Calculated properties

Sr₃Cu₂O₇ (space group I4/mmm) was studied in r²SCAN, where its cell length a equals 3.853 Å and its c equals 19.79 Å. Within r²SCAN, the (110) surface of CuMoO4 (space group Cmcm) (9.6 Å film) is found to have a surface energy per unit area of 2.2 J m⁻². Within optB88-vdW, the ordered Hf₁.₅Zr₀.₅Pd(110) surface (space group P4mm) (slab thickness = 6.9 Å) (remark: doubtful: it includes the strain energy of another functional's geometry) is found to have a surface energy per unit area of 2.1 J m⁻². Within DFT-LDA, the In₃BiTe₄(100) surface (space group I4/mmm) (slab thickness = 6.2 Å) (remark: doubtful) is found to have an electronic DOS in a window of about ±0.2 eV centered on the Fermi energy of 0.414 states/eV per atom. Within rVV10, a two-dimensional crystal of InSb₃STe₅ (space group Cm) (1 ML) (remark: doubtful) is found to have a CBM depth below vacuum of 4.9 eV. Within r²SCAN, the LaY₄Al₂(101̄1) surface (space group R3̄m) (slab thickness = 13.5 Å) is found to have an electronic DOS in a window of about ±0.2 eV centered on the Fermi energy of 1.280 states/eV per atom. the NbVO₅(010) surface (space group P2₁/m) (slab thickness = 7.4 Å) was studied in HISS, where its ionisation energy equals 8.7 eV. Within rev-vdW-DF2, a two-dimensional crystal of Sb₂STe₂ (space group P2/m) (1 ML) is found to have an ionisation energy of 5.4 eV. Within GGA-PBEsol, the CaNbRh₂(110) surface (space group P4/mmm) (slab thickness = 4.4 Å) is found to have a surface energy per unit area of 1.4 J m⁻². Within r²SCAN, Ta₄Hf₃VC₆ (space group P1) is found to have an average distance d_avg from Hf to the 4 nearest atoms of 2.247 Å. A neutral Ta antisite on the Nb site in Ta₄NbMo₃ (space group Pmmm) (32-atom cell, μ_i = μ_i(pure element)) was studied in r²SCAN, where its defect formation energy equals 0.0 eV. SnGe₄S₂Se₃ (space group R3m) was studied in GGA-PBEsol, where its Voigt–Reuss–Hill shear modulus equals 32.11 GPa, its E_Hill equals 79.08 GPa, its C11 equals 112.1 GPa, its C12 equals 25.41 GPa, its C13 equals 32.19 GPa and its C33 equals 57.00 GPa. Within mBEEF, Sr₂Ca₂Mg (space group I4/mmm) (remark: doubtful: it includes the strain energy of another functional's geometry) is found to have a ΔE_f of 0.0 eV atom⁻¹. Within PET-OMat-S (machine-learned potential), Ga₆PSb₄As (space group C2) is found to have a ΔE_f of -0.2 eV atom⁻¹. Within GGA-PBEsol, the ordered CoGa₀.₅Al₀.₅(110) surface (space group Fm3̄m) (slab thickness = 10.0 Å) is found to have an electronic DOS in a window of about ±0.2 eV centered on the Fermi energy of 0.630 states/eV per atom. Within HSE03, a film, in (110) orientation, of Ru₃Ir₂NiAl₂ (thickness ≈ 8 Å, indices referred to the ordered cell, Ga substituted for the outermost Al) is found to have an E_vac − E_F of 5.1 eV. Experimentally, Cu2ZnGeS4 (I-42m) has a band gap of 2.25 eV (stannite, 300 K, direct). Within HSE, stannite Cu₂ZnGeS₄ is found to have a theoretical largest energy gap near the Fermi level of 1.685 eV and a theoretical energy gap between occupied and unoccupied states of 1.685 eV. A two-dimensional crystal of SrI₂ (space group R3̄m) (2-layer slab) was studied in r2SCAN+D3(BJ), where its effective mass of electrons equals 0.59 m_0. ZrVCuAgGa4 (space group Pmm2) was studied in DFT-LDA, where its electronic DOS in a window of about ±0.4 eV centered on the Fermi energy equals 0.659 states/eV per atom. Within r²SCAN, RuCu8Al3 (space group P3m1) is found to have a cell length a of 4.112 Å and a c of 10.05 Å. Within PET-OMat-S (machine-learned potential), NiCu₂Ru₆ (space group Immm) is found to have a compression modulus of 233 GPa. Within GGA-PBEsol, the Ti₃CoPd₂(101) surface (space group P4/mmm) (slab thickness = 10.8 Å) is found to have an average nearest-neighbor distance ⟨d_NN⟩ of 2.551 Å, a separation of the film's two opposite outermost atomic planes of 10.00 Å and a shortest interatomic contact of 2.288 Å. As measured, V2O3 (R-3c) has a work function of 4.9 eV (photoemission spectroscopy). The (100) surface of V2O3 (space group C2/m) (5.0 Å film) was studied in HSE, where its E_vac − E_F equals 4.4 eV. Sc₂Pd₃PtZn₃ (space group Cm) was studied in r²SCAN, where its electronic DOS in a window of about ±0.4 eV centered on the Fermi energy equals 0.330 states/eV per atom and its ΔH_mix relative to Sc₂Pt₄Zn₃ (C2/m) and Sc₂Pd₄Zn₃ (C2/m) equals -10.28 meV atom⁻¹.